{"formula": "rhombohedral LiAc4HgGe2", "sg": "R-3m, rhombohedral", "case": "uniaxially strained by +1% along [0001]", "xc": "r2SCAN", "N(E) within ~0.2 eV of EF [states/eV per atom]": 0.856}
{"formula": "rock-salt NaI", "xc": "GW (G₀W₀@LDA)", "calculated lowest direct band-gap energy E_dir [eV]": 5.500, "experiment": "band gap = 5.9 eV"}